DFT results

CaCo2Sn2 [I4/mmm], (101)-oriented surface, 7.8 Å film; DFT-PBEsol; average DOS within approximately ±0.2 eV of the Fermi level: 0.773 states/eV per atom
TaPt [P4/mmm], (110) surface, 5.9 Å film; DFT-PBEsol; specific surface energy: 2.79 J m⁻²